Calculated properties

| Compound | Symmetry | System | Method | Remark | Result |
|---|---|---|---|---|---|
| zinc blende GaAs | - | antimony atom occupying a gallium lattice site (Sb_Ga), spin magnetic moments of 0 and 1 μB in charge states +2 and +1, respectively | DFT-r2SCAN | such barriers missed their lab check, and real ones can be far lower | Marcus electron-capture barrier, q = +2 0.14 eV; height of the crossing point above the initial-state minimum in the configuration coordinate diagram, hole capture at q = +1 0.17 eV; Marcus barrier for valence-band hole capture by the +1 charge state 0.16 eV |
| amorphous In-Ga oxide (In:Ga = 1:2) | - | O atom (neighbours Ga at 1.82 Å (which has 4 O), Ga at 1.85 Å (4 O), In at 2.16 Å (6 O); 3.89 Å from the defect) at an O vacancy (charge +2; the missing O was bonded to 1 In and 2 Ga; nearest metals Ga at 2.1 Å, Ga at 2.2 Å, In at 2.9 Å, In at 3.3 Å and Ga at 3.4 Å), 1 eV broadening, energy scale calibrated to ZnO's measured peak | r2SCAN with half a core hole | not checked against measurements; a learned potential made the glass | O K-edge XAS peak cross-section (1st of 4 peaks) 1.07 Mb; σ_peak (O K-edge, 2nd of 4 peaks) 0.94 Mb; peak absorption cross section σ_peak at the oxygen K edge (3rd peak out of 4) 0.93 Mb; O K-edge XAS intensity at the top of peak 4 of 4 (as a cross section) 1.08 Mb |
| amorphous phase of WO3 | - | one Ar atom, at one supercell's bottleneck, with a closest Ar–O contact of 3.40 Å and its centre 3.4 Å from the nearest atom of the empty host | r2SCAN+rVV10 | not checked against measurements; a learned potential made the glass; its cells are open ones, with large voids; one of the path's saddles is unconfirmed, so the barrier may be too low; counted from a lower form of the glass | diffusion barrier (highest point on the lowest-barrier path through the glass, relative to the lowest-energy site) 0.15 eV |
| amorphous 5:1:6 indium-gallium-zinc oxide | - | O atom (neighbours In at 2.09 Å (which has 6 O), In at 2.12 Å (3 O), In at 2.17 Å (6 O); 3.52 Å from the defect) at an O vacancy with one H 2.7 Å away (charge -1; as H on metal; the missing O was bonded to 2 In and 2 Zn; the metals nearest to the vacant site are In at 1.7 Å, Zn at 1.9 Å, In at 2.0 Å, Zn at 2.7 Å and Ga at 3.6 Å) | DFT-r2SCAN | such values missed their lab check; a learned potential made the glass; it may ionize in a larger cell; metals trap two of the electrons, and in HSE06 such forms are almost never as stable as charge +1 | ¹⁷O quadrupolar coupling constant C_Q 4.42 MHz; η (EFG) 0.26 |
| α-AlF3(01-12) with a single AlF3 ad-unit | - | reaction Al* + 3 F* + Hdmae(g) → AlF2(dmae)(g) + HF(g) (dmae = 2-dimethylaminoethoxide) at the added Al atom (originally bonded to 5 F), cell area 1.92 nm² | r2SCAN+rVV10 | this method missed its lab check on which materials etch | ΔE_overall per atom removed 2.60 eV |
| MgCl2(10-14) | - | reaction Mg* + 2 Cl* + Htfac(g) → Mg vacancy + MgCl(tfac)(g) + HCl(g) (tfac = trifluoroacetylacetonate) at a top Mg atom (originally bonded to 5 Cl), cell area 1.56 nm² | rev-vdW-DF2//r2SCAN+rVV10 | r2SCAN+rVV10 missed its lab check on which materials etch | ΔE_overall per atom removed 2.47 eV |
| CH3CH2OH(ads) → CH3CH2O(ads) + H(ads) on Ru(0001) with 1.3 nm⁻² of preadsorbed 2,4-dimethylpentadienyl | - | 1.59 nm² cell, dmpd: 2,4-dimethylpentadienyl | optB88-vdW//rev-vdW-DF2 | the same calculation in rev-vdW-DF2 missed its lab check on clean surfaces' barriers; the clean surface's cell may differ in width | coverage-induced shift of the transition-state energy from its clean-surface value, both relative to the gas phase 0.00 eV |
| a-InZnO (In:Zn = 2:1) | - | O atom (bonded to 4 In at 2.09 to 2.35 Å) (the higher in coupling of 2 such), defect-free, melt-quenched sample 7 | LAK on r2SCAN geometries | such values missed their lab check; a learned potential made the glass | ¹⁷O quadrupolar coupling constant C_Q 2.18 MHz |
| Pt2Al3 | P-3m1 | free-standing 1.04 nm thick (0001) film, 10 atomic layers, both faces Al-terminated and cut 0.97 Å above the next Pt layer, 300 K, current along [11-20] | DFT-r2SCAN | not checked against measurements | conductance per unit width in the ballistic limit 6.24 G₀/nm; ballistic Landauer conductance per cross-sectional area G/A 0.466 ×10¹⁵ S/m²; (G_bal/A)/(G_bal/A)_bulk 0.963; CRTA conductivity divided by the bulk value at identical τ 0.934 |
| interstitial oxygen near the interface between amorphous HfO2 and the underlying amorphous InGa3Zn2O8 | - | depth 0.1 Å in a-HfO2 from interface 2, q = +2: 1 Hf and 2 O neighbours, q = -2: 2 Hf and 1 In neighbours | DFT-r2SCAN | one site in one model; a metastable level in HSE06; the same calculation in HSE06 missed its lab check | trap energy E_T − E_V for the 0/-1 transition, with respect to the a-InGa3Zn2O8 valence band 1.10 eV |
| NaCl | Fm-3m, #225 | mode I cleavage on (211), cleaved between atomic layers 1.14 Å apart, each surface terminated by both Na and Cl | r2SCAN+rVV10 on r2SCAN geometries | not checked against measurements; may depend on the slab's thickness | relaxed work of separation W_sep in the 1×1 surface cell (both surfaces combined) 1.265 J m⁻² |
| amorphous 2:1:2 indium-gallium-zinc oxide | - | In atom (bonded to 5 O; 3.87 Å from the defect) at an O vacancy holding one H (charge -1; as H on metal; the missing O was bonded to 1 Ga and 3 Zn; nearest metals Zn at 1.7 Å, Ga at 2.1 Å, Zn at 2.5 Å, Zn at 2.8 Å and In at 2.8 Å) | HSE06 on r2SCAN geometries | such values missed their lab check, which had only other elements; a learned potential made the glass; it may ionize in a larger cell; metals trap two of the electrons, and in HSE06 such forms are almost never as stable as charge +1 | ¹¹⁵In nuclear quadrupole coupling constant (C_Q) -136 MHz |
| Ge vacancy near the Si(001)/pseudomorphic Ge interface | - | 3.6 Å into Ge from interface 1, 4-fold Ge-coordinated site | HISS | one site in one model; the same calculation in HSE06 missed its lab check | disproportionation energy U_eff for 2 D^q → D^(q+1) + D^(q−1), q = -1 0.27 eV |
| α-cristobalite SiO2(101) with 4.9 single silanols per nm² | - | band of the torsion of OH bonded to Si (one mode per cell) at the reacting site after the step O-H* + Hf(OEt)4 → O-Hf(OEt)3* + EtOH, 1.6 nm² cell | rev-vdW-DF2 | not checked against measurements; the product may have lower forms | infrared intensity per cell for polarization perpendicular to the surface 26 km/mol |
| ferroelectric Pca2_1 Hf0.5Zr0.5O2(111) film sandwiched between Ru(0001) electrodes under short-circuit conditions | - | 6 cation planes thick, ordered alloy, hcp Ru strained to fit the film, abrupt single-domain model, polarization counted from cubic fluorite, with Sn in place of all the outermost cations at its top interface, polarized away from the top interface | LDA on r2SCAN+rVV10 geometries | the same calculation in HSE06 missed its lab check; the film became distorted at an interface | electron Schottky barrier height with polarization pointing away from the interface 2.15 eV; electron Schottky barrier height with polarization pointing toward the interface 1.77 eV; hole barrier height for polarization directed away from the interface 1.76 eV; hole SBH at the interface on the head side of the polarization vector 2.14 eV |
| an extra Zn atom in amorphous HfO2 | - | charge +2, Fermi level at mid-gap, mean over cells' lowest sites | DFT-r2SCAN | not checked against measurements; a learned potential made the glass; the glass settled further in some cells | solution energy with bulk zinc as the reference state -0.27 eV; dissolution energy with respect to a free Zn atom -1.74 eV |
| pristine RuAl(110) | - | C atom (bonded to 3 H and N; C-N 1.47 Å; one of 6 alike) of intact adsorbed Ti(NMe2)4, surface coverage 1.00 nm⁻² | PBEsol ΔSCF on r2SCAN+rVV10 geometries | not checked against measurements | core-level C 1s binding-energy shift (relative to C bonded to 3 H and N in gaseous Ti(NMe2)4, a mean over 8 such atoms, after adding the adsorbate-free surface's work function) -0.64 eV |
| heavily doped AlAs (F-43m) with 3.12% substitution of As by C ([C] = 6.8×10²⁰ cm⁻³) | - | without spin-orbit coupling, periodic arrangement of neutral dopant atoms, undoped bulk r2SCAN cell dimensions | HSE06 on r2SCAN geometries | this method missed its lab check | hole Drude effective mass 0.535 m₀; plasma energy E_p without background dielectric screening 1.33 eV |
| zircon-type ZrSiO4 | - | palladium atom occupying a silicon lattice site (Pd_Si) | DFT-HSE06 | - | nearest-neighbor Pd-O distance (charge state +1) 1.81 Å; distance of the Pd atom from the lattice site, charge +1 0.04 Å; nearest-neighbor Pd-O distance (charge state 0) 1.83 Å; distance of the Pd atom from the lattice site, charge 0 0.17 Å; nearest-neighbor Pd-O distance (charge state -1) 1.87 Å; distance of the Pd atom from the lattice site, charge -1 0.47 Å |
| 3C-SiC | F-43m | Si on C's site, 3C polytype, charge +1, spin 1/2, about Cs symmetry, nucleus: C with 4 Si at 1.85 to 1.91 Å, 3.15 Å from the atom with the most spin, mean of 2 alike | r2SCAN on HSE06 geometries | - | net unpaired spin inside the atomic Voronoi polyhedron 0.067 electrons |
| W on Hf's site near the interface of monoclinic HfO2(001) on amorphous SiO2 | - | 1.1 Å from interface 2 on the m-HfO2 side, 7-fold O-coordinated site | DFT-r2SCAN | one site in one model; includes a wider rearrangement of the stack; the same calculation in HSE06 missed its lab check | disproportionation energy U_eff for 2 D^q → D^(q+1) + D^(q−1), q = -1 -0.04 eV; disproportionation energy U_eff for 2 D^q → D^(q+1) + D^(q−1), q = -2 0.62 eV |
| A-La2O3 | - | iron atom occupying a lanthanum lattice site (Fe_La), total magnetic moment 6 μB for q = +3 and 7 μB for q = +2, metastable configuration at q = +3 | HISS | the same atoms are lower as another defect; may be a broken-symmetry spin state | configuration coordinate displacement ΔQ for the +3/+2 transition 4.92 amu^½ Å; largest atomic displacement between the +3 and +2 charge states 0.45 Å |
| Al3Sc | Pm-3m, #221 | random substitution of aluminum by silicon, 16% of Al sites, equivalent to 12.0 per 100 total lattice sites | DFT-PBEsol | - | atomic RMSD from ideal lattice sites 0.05 Å; greatest principal strain in any simulation cell with respect to the perfect crystal of equal volume, uncertain by ≤2 points 0.3 % |
| Ni3Al | Pm-3m | interstitial P, most stable site, P next to 6 Ni, P taken from PH3 with release of H2 | DFT-r2SCAN | not checked against measurements; run without spin, though r2SCAN would give the crystal moments | dissolution energy neglecting zero-point vibrations 0.44 eV; zero-point-corrected energy of solution ΔE_sol 0.29 eV |
| monoclinic HfO2 | P2_1/c, #14 | arsenic atom occupying a hafnium lattice site (As_Hf), defects of charge +1, no scattering by free electrons or holes, mean over crystal directions | HSE06 (partly with r2SCAN force constants) + T-matrix and Boltzmann transport | the same calculation in r2SCAN missed its lab check on dopants that give free carriers; the defect's scattering is probably a little low; the host's anharmonic force constants fit less well than usual | lattice heat conductivity for 1 × 10¹⁷ defects per cubic centimetre at 300 K 13.1 W/(m·K); phonon heat conductivity for 1 × 10¹⁸ defects per cubic centimetre at 300 K 13.0 W/(m·K); κ_L at 300 K with 1 × 10¹⁹ defects/cm³ 12.8 W/(m·K); κ_L at 300 K with 1 × 10²⁰ defects/cm³ 11.0 W/(m·K); phonon thermal conductivity at 300 K and a defect density of 1 × 10²¹ cm⁻³ 6.43 W/(m·K) |
| H-covered Si(111) | - | reaction CH3(g) + H* → CH4(g) (abstraction by a radical) at a surface Si atom, 1.15 nm² cell | HSE06-D3(BJ)//r2SCAN+rVV10 | not checked against measurements | adsorption energy prior to reaction, negative for binding -0.12 eV; energy change on going from the separated reactants to the separated products -1.32 eV; energy of the adsorbed products relative to the separated reactants, before desorption -1.45 eV; E_des of the gaseous product 0.13 eV |
| ordered Hf0.5Zr0.5O2 | Pc, #7 | lanthanum–vacancy complex (La_Zr–V_O), polar orthorhombic phase, Hf and Zr in alternate (001) planes, charge +1, on the O site with 2 Zr at 2.04 to 2.16 Å and 1 Hf at 2.13 Å, atom: Zr with 7 O at 2.00 to 2.89 Å, 2.4 Å from the defect | r2SCAN ΔSCF | such values missed their lab check, which had only other elements | Zr 3d core-electron binding energy shift (ΔCEBE) relative to the pristine lattice 0.17 eV; initial-state contribution to the Zr 3d core-level shift relative to the perfect crystal 0.13 eV; final-state contribution to the Zr 3d core-level shift relative to the perfect crystal 0.04 eV |
| polar o-Hf0.5Zr0.5O2 co-doped with cation-site Sc (6.25%) and anion-site H (3.12%) | - | fully relaxed, single Hf15Zr15Sc2O62H2 SQS | DFT (LDA) | not checked against measurements | ⟨ε_∞⟩ 5.34 |
| β-Ga2O3 | - | lithium–hydrogen complex (Li_Ga–H_i), Ga site surrounded by 4 O atoms averaging 1.84 Å away, m_tot(q = +2) = 1 μB, m_tot(q = +1) = 2 μB | DFT-HSE06 | the same atoms are lower as another defect; from an extrapolated curve; such values missed their lab check | Franck–Condon energy E_FC in final charge state +1, from the ground-state geometry of initial charge state +2 4.17 eV; Huang–Rhys factor in charge state +1, starting from the geometry of charge state +2 130 |
| a-GaZnO (Ga:Zn = 5:1) | - | Ga atom (bonded to 5 O at 1.82 to 2.20 Å), defect-free, melt-quenched sample 4 | r2SCAN with semicore states | such values missed their lab check; a learned potential made the glass | ⁷¹Ga NMR quadrupolar coupling parameter C_Q 25.8 MHz |
| CaF2 | Fm-3m | K migration by the interstitial mechanism, path: the lowest for long-range travel, charge +1 | DFT-r2SCAN | not checked against measurements | migration barrier 2.25 eV; migration volume (positive if pressure raises the barrier) 7.1 Å³; dE_m/dε for in-plane biaxial strain, (001) plane (ε > 0 in tension, min. over orientations) -73 meV/%; maximum ∂E_m/∂ε_biax over orientations, (001) plane, tensile strain positive -46 meV/%; (∂E_m/∂ε)_min over orientations, uniaxial stress along [110], tension positive -78 meV/%; upper limit over orientations of the slope of hopping barrier versus tensile strain, uniaxial loading along [110] 54 meV/% |
| heavily doped InSb (F-43m) with 3.12% substitution of In by Sc ([Sc] = 4.5×10²⁰ cm⁻³) | - | neutral dopants periodically arranged on sites of -43m symmetry, undoped lattice constants from r2SCAN+rVV10 | DFT-r2SCAN | not checked against measurements | average bond length around Sc 2.832 Å; off-site displacement of the scandium atom 0.00 Å; mean bond distance between the atom to be replaced and its first neighbours in the perfect host crystal 2.824 Å |